OH-covered Cu2O(100) (5.6 bridging OH per nm²), a model for native Cu oxide, reaction C6H11* + H2O → C6H12O + H* at a full inhibitor layer of 3-hexyne (bound by hexyne + H* → C6H11*; 2.8 per nm²), in-plane cell area 1.43 nm², pressure of the gas 10 Pa by transition-state theory on r2SCAN+rVV10 (remark: this method missed its lab check on layers' densities and losses; a higher saddle may lie on the way; with estimated vibrations) -> log10 of the prefactor of the reaction from the adsorbed state in s⁻¹ (250 °C) 12.0, log10 of the rate constant of the reaction from the adsorbed state in s⁻¹ (250 °C) -7.0
bare C54-TiSi2(001), reaction MoCp2H2 → C10H11Mo* + H* (by C-H scission, with further changes of bonds; MoCp2H2 = bis(cyclopentadienyl)dihydridomolybdenum), 1.57 nm² cell, gas at 10 Pa by transition-state theory on r2SCAN+rVV10 (remark: this method missed its lab check on sticking probabilities; a higher saddle may lie on the way; the adsorbed molecule has a nearly broken bond; the slab has a lower form; with estimated vibrations) -> log10 of the prefactor of the reaction from the adsorbed state in s⁻¹ (250 °C) 13.4, log10 of the rate constant of the reaction from the adsorbed state in s⁻¹ (250 °C) 10.2
bare Ru(0001) slab, reaction Hf(NMe2)4 → Hf(NMe2)3* + NMe2* (Hf(NMe2)4 = tetrakis(dimethylamido)hafnium) at a full inhibitor layer of 1-hexyne (bound by BuCCH → C6H9* + ½ H2; 6.3 per nm²), in-plane cell area 1.57 nm², pressure of the gas 10 Pa by transition-state theory on r2SCAN+rVV10 (remark: not checked against measurements; a structure isn't fully relaxed; a surface atom is drawn up, over an unknown barrier; from a constrained structure, not a true saddle; with estimated vibrations) -> log10 of the prefactor of the reaction from the adsorbed state in s⁻¹ (250 °C) 8.6, log10 of the rate constant of the reaction from the adsorbed state in s⁻¹ (250 °C) -71.4
methylated amorphous SiO2 with 2.8 Si-CH3/nm² and 1.4 OH/nm² (model of SiOCH), reaction CF3C2H4SH → C3H4F3S* + H* (by S-H scission, opening one of the surface's Si-O bonds), in-plane cell area 1.45 nm², pressure of the gas 10 Pa by transition-state theory on r2SCAN+rVV10 (remark: this method missed its lab check on sticking probabilities; one patch of a glass that a learned potential made; the slab may have a lower form; with estimated vibrations) -> log10 of the prefactor of the reaction from the adsorbed state in s⁻¹ (250 °C) 11.7, log10 of the rate constant of the reaction from the adsorbed state in s⁻¹ (250 °C) -1.6
a-Si3N4 with 4.3 NH2/nm² and 4.3 NH/nm², reaction OctPO3H2 → C8H18O3P* + H* (by O-H scission, opening one of the surface's Si-N bonds; OctPO3H2 = octylphosphonic acid), in-plane cell area 2.33 nm², pressure of the gas 10 Pa by transition-state theory on r2SCAN+rVV10 (remark: this method missed its lab check on sticking probabilities; a higher saddle may lie on the way; its edge-sharing tetrahedra may be unusually reactive; one patch of a glass that a learned potential made; the slab has a lower form) -> log10 of the prefactor of the reaction from the adsorbed state in s⁻¹ (250 °C) 13.8, log10 of the rate constant of the reaction from the adsorbed state in s⁻¹ (250 °C) 12.0
pristine TiN(100), reaction [C5H4N]* + Ru(tmm)(CO)3 → [C5H4N]Ru(tmm)(CO)2* + CO (Ru(tmm)(CO)3 = tricarbonyl(trimethylenemethane)ruthenium) at a full inhibitor layer of pyridine (bound by pyridine → C5H4N* + ½ H2; 4.5 per nm²), in-plane cell area 1.78 nm², pressure of the gas 10 Pa by transition-state theory on r2SCAN+rVV10 (remark: not checked against measurements; from a constrained structure, not a true saddle; its electronic state is in doubt; with estimated vibrations) -> log10 of the prefactor of the reaction from the adsorbed state in s⁻¹ (250 °C) 11.3, log10 of the rate constant of the reaction from the adsorbed state in s⁻¹ (250 °C) -52.6
amorphous WO3 with 4.1 × 10¹⁴ OH/cm² (model of W native oxide), reaction O-H* + MoCl5 → O-MoCl4* + HCl at a full inhibitor layer of butylphosphonic acid (bound by BuPO3H2 + OH* → PC4H10O3* + H2O; 1.4 per nm²), in-plane cell area 1.46 nm², pressure of the gas 10 Pa by transition-state theory on r2SCAN+rVV10 (remark: not checked against measurements; from a constrained structure, not a true saddle; one patch of a glass that a learned potential made; the products lie above the transition state; with estimated vibrations) -> log10 of the prefactor of the reaction from the adsorbed state in s⁻¹ (400 °C) 13.2, log10 of the rate constant of the reaction from the adsorbed state in s⁻¹ (400 °C) 5.2
bare Co(0001) slab, reaction Ru(tmm)(CO)3 → C7H5O3Ru* + H* (by C-H scission; Ru(tmm)(CO)3 = tricarbonyl(trimethylenemethane)ruthenium) at a full inhibitor layer of (dimethylamino)trimethylsilane (bound by SiMe3(NMe2) → SiC5H14N* + ½ H2; 2.0 per nm²), in-plane cell area 1.47 nm², pressure of the gas 10 Pa by transition-state theory on r2SCAN+rVV10 (remark: not checked against measurements; from a constrained structure, not a true saddle; the inhibitors move aside, over an unknown barrier; the top may be a constrained point on the way into the layer; with estimated vibrations) -> log10 of the prefactor of the reaction from the adsorbed state in s⁻¹ (250 °C) 12.1, log10 of the rate constant of the reaction from the adsorbed state in s⁻¹ (250 °C) 6.2
bare Mo(110), reaction SiMe2(nBu)(NMe2) → SiMe2(nBu)* + NMe2* (SiMe2(nBu)(NMe2) = butyl(dimethylamino)dimethylsilane), 1.12 nm² cell, gas at 10 Pa by transition-state theory on r2SCAN+rVV10 (remark: this method missed its lab check on sticking probabilities; crowded by its periodic images; with estimated vibrations) -> log10 of the prefactor of the reaction from the adsorbed state in s⁻¹ (250 °C) 11.9, log10 of the rate constant of the reaction from the adsorbed state in s⁻¹ (250 °C) 7.7
amorphous Si2N2O surface terminated with 1.7 NH2, 3.4 OH and 3.4 NH groups per nm², reaction N-H* + Hf(NEtMe)4 → N-Hf(NEtMe)3* + HNEtMe (Hf(NEtMe)4 = tetrakis(ethylmethylamido)hafnium), in-plane cell area 1.18 nm², pressure of the gas 10 Pa by transition-state theory on r2SCAN+rVV10 (remark: this method missed its lab check on sticking probabilities; crowded by its periodic images; its edge-sharing tetrahedra may be unusually reactive; one patch of a glass that a learned potential made; the slab has a lower form; with estimated vibrations) -> log10 of the prefactor of the reaction from the adsorbed state in s⁻¹ (250 °C) 8.7, log10 of the rate constant of the reaction from the adsorbed state in s⁻¹ (250 °C) 5.6
bare W(110) slab, reaction Ru(tmm)(CO)3 → Ru(tmm)(CO)2* + CO* (Ru(tmm)(CO)3 = tricarbonyl(trimethylenemethane)ruthenium) at a full inhibitor layer of pyridine (bound by pyridine → C5H4N* + ½ H2; 4.7 per nm²), in-plane cell area 1.48 nm², pressure of the gas 10 Pa by transition-state theory on r2SCAN+rVV10 (remark: not checked against measurements; a higher saddle may lie on the way; an unconfirmed saddle; the inhibitors move aside, over an unknown barrier; with estimated vibrations) -> log10 of the prefactor of the reaction from the adsorbed state in s⁻¹ (250 °C) 10.4, log10 of the rate constant of the reaction from the adsorbed state in s⁻¹ (250 °C) -13.4
OH-terminated amorphous TiO2 (4.1 OH nm⁻²), reaction butanal → butanal* (bound by its C and its O), in-plane cell area 1.46 nm², pressure of the gas 10 Pa by transition-state theory on r2SCAN+rVV10 (remark: this method missed its lab check on sticking probabilities; one patch of a glass that a learned potential made; with estimated vibrations) -> log10 of the prefactor of the reaction from the adsorbed state in s⁻¹ (250 °C) 12.1, log10 of the rate constant of the reaction from the adsorbed state in s⁻¹ (250 °C) 8.1
amorphous HfO2 with 6.7 OH per nm², reaction O-H* + HfCl4 → O-HfCl3* + HCl at a full inhibitor layer of benzenethiol (bound by PhSH + OH* → C6H5S* + H2O; 4.2 per nm²), 1.19 nm² cell, gas at 10 Pa by transition-state theory on r2SCAN+rVV10 (remark: not checked against measurements; from a constrained structure, not a true saddle; one patch of a glass that a learned potential made; other bonds change too; with estimated vibrations) -> log10 of the prefactor of the reaction from the adsorbed state in s⁻¹ (250 °C) 13.2, log10 of the rate constant of the reaction from the adsorbed state in s⁻¹ (250 °C) -5.0
bare Cu(111), reaction Hf(NMe2)4 → Hf(NMe2)3* + NMe2* (Hf(NMe2)4 = tetrakis(dimethylamido)hafnium) at a full inhibitor layer of 3-hexyne (bound by hexyne → C6H9* + ½ H2; 2.7 per nm²), less one molecule per cell,, 1.48 nm² cell, gas at 10 Pa by transition-state theory on r2SCAN+rVV10 (remark: not checked against measurements; an unconfirmed saddle; the inhibitors move aside, over an unknown barrier; with estimated vibrations) -> log10 of the prefactor of the reaction from the adsorbed state in s⁻¹ (250 °C) 9.9, log10 of the rate constant of the reaction from the adsorbed state in s⁻¹ (250 °C) -4.8
bare Pt(111) slab, reaction [C6H15O3Si]* + Hf(NMe2)4 → NMe2* + [C6H15O3Si]Hf(NMe2)3* (Hf(NMe2)4 = tetrakis(dimethylamido)hafnium) at a full inhibitor layer of trimethoxy(propyl)silane (bound by Si(nPr)(OMe)3 → SiC6H15O3* + ½ H2; 1.8 per nm²), in-plane cell area 1.67 nm², pressure of the gas 10 Pa by transition-state theory on r2SCAN+rVV10 (remark: not checked against measurements; an unconfirmed saddle; with estimated vibrations) -> log10 of the prefactor of the reaction from the adsorbed state in s⁻¹ (250 °C) 13.1, log10 of the rate constant of the reaction from the adsorbed state in s⁻¹ (250 °C) 1.8
hydroxylated monoclinic ZrO2(-111), with 4.5 bridging OH per nm², reaction MoCp2H2 → MoH(C5H5)2* + H* (MoCp2H2 = bis(cyclopentadienyl)dihydridomolybdenum), 1.33 nm² cell, gas at 10 Pa by transition-state theory on r2SCAN+rVV10 (remark: this method missed its lab check on sticking probabilities; includes a rearrangement of the surface; with estimated vibrations) -> log10 of the prefactor of the reaction from the adsorbed state in s⁻¹ (250 °C) 12.6, log10 of the rate constant of the reaction from the adsorbed state in s⁻¹ (250 °C) -9.8
AlN(0001), with NH2 on three in four of the top Al atoms and NH3 on the rest, carrying the product of Mo(CO)6 → Mo(CO)5* + CO, reaction Mo(CO)5* + H2 → Mo(CO)4(H2)* + CO, in-plane cell area 1.00 nm², pressure of the gas 10 Pa by transition-state theory on r2SCAN+rVV10 (remark: not checked against measurements; a lower path may exist; the ligand could probably leave far faster unaided; the polar slab has an unscreened field; the saddle may be that of another motion) -> log10 of the prefactor of the reaction from the adsorbed state in s⁻¹ (250 °C) 14.3, log10 of the rate constant of the reaction from the adsorbed state in s⁻¹ (250 °C) 0.3
OH-terminated amorphous Al2O3 (7.2 OH nm⁻²), reaction SiMe3(NEt2) → SiMe3* + NEt2* (SiMe3(NEt2) = (diethylamino)trimethylsilane), in-plane cell area 1.11 nm², pressure of the gas 10 Pa by transition-state theory on r2SCAN+rVV10 (remark: this method missed its lab check on sticking probabilities; one patch of a glass that a learned potential made; the slab has a lower form; with estimated vibrations) -> log10 of the prefactor of the reaction from the adsorbed state in s⁻¹ (250 °C) 11.1, log10 of the rate constant of the reaction from the adsorbed state in s⁻¹ (250 °C) -3.7